Simulation summary

1. substitutional Ge on an Ga site with added H near the amorphous SiO2/amorphous InGaZnO4 interface, z = 2.5 Å into amorphous InGaZnO4, with z = 0 at interface 1: r²SCAN (remark: one site in one model; not checked against measurements) dissociation energy for release of a free H atom, EF = E_VBM of a-InGaZnO4 4.32 eV, binding energy with respect to atomic H (positive = exothermic binding) at EF = EV + Eg/2 of amorphous InGaZnO4 3.56 eV, H binding energy with EF at the conduction band edge of a-InGaZnO4 (free-atom reference, positive = bound) 2.81 eV